First-principles data

| formula | case | method | remark | carbon 1s core-electron binding-energy shift relative to C bonded to 3 H and N in gaseous Hf(NEtMe)4, averaged over 4 such atoms [eV] | initial-state contribution to the C 1s core-level binding-energy shift relative to C bonded to 3 H and N in gaseous Hf(NEtMe)4, averaged over 4 such atoms [eV] | relaxation part of the C 1s core-level binding-energy shift relative to C with 3 H and N neighbors in isolated gas-phase tetrakis(ethylmethylamino)hafnium, averaged over 4 such atoms [eV] |
|---|---|---|---|---|---|---|
| am-SiO2 with a surface OH concentration of 4.1 per nm² | C atom (in C9H24HfN3; bonded to 3 H and N; one of 3 alike) of the adsorbed product of the step O-H* + Hf(NEtMe)4 → O-Hf(NEtMe)3* + HNEtMe, surface coverage 0.69 nm⁻² | r²SCAN ΔSCF on r²SCAN+rVV10 geometries | not checked against measurements; one small patch, and a learned potential made the glass; the surface is metastable, as it has a lower form; the product may have lower forms | 0.33 | 0.70 | -0.37 |